Crystal, Symmetry, System, Method, Remark, Magnetic moment per atom [μ_B/atom]
TaTi2, Fd-3m, -, hybrid DFT (HSE06), -, 0.8
tetragonal Ir₂MnTa, P4/mmm, parallel spins, BLYP, doubtful, 0.6
trigonal AlCuCo, P3m1, -, hybrid DFT (HSE06), -, 0.6
orthorhombic Co₅W, Cmmm, -, DFT (r2SCAN), -, 0.9